Calculated properties

[GGA-PBEsol] CaCdZn2S4 (Amm2), -0.75% uniaxial strain along [100]: static relative permittivity = 9.0